DFT results

* Cl1 I5 P3 Rh3 (#157): HSE06+D3(BJ) calculated direct gap Eg,dir 0.561 eV
* ZrTeH2 (R3m): GGA-PBEsol (remark: doubtful: the gap is so narrow that the bands may be crossed or inverted) calculated direct gap Eg,dir 0.561 eV
* Ba2 Cd1 H6 (#225): optB88-vdW calculated direct gap Eg,dir 1.776 eV
* Ba1 O5 Sr4 (#139): PBEsol+D3(BJ) calculated direct gap Eg,dir 1.957 eV